Simulation summary

Crystal & Space group & Case & Functional & Remark & Bulk modulus K [GPa] & experiment \\
\hline
CSi₃ & #115 & - & PET-MAD-S 1.6 (machine-learned potential) & - & 126 & - \\
TaZrCN & P4/mmm & - & PET-OMat-S (machine-learned potential) & - & 272 & - \\
TiSi₃Ge₄ & #215 & - & GGA-PBE & - & 66 & - \\
rock-salt tantalum monocarbide & - & - & GGA-PBEsol & - & 346 & bulk modulus = 330 GPa \\
TiCrC2 & P4/mmm & - & MACE-MPA-0 (machine-learned potential) & not the ground state & 263 & - \\
Zr₃Ge₃N₈ & #166 & - & GGA-PBE & - & 189 & - \\
tungsten triselenide & #221 & - & RPBE & - & 70 & - \\
HfTa & #65 & on the lattice of TiTa & GGA-PBEsol & - & 227 & - \\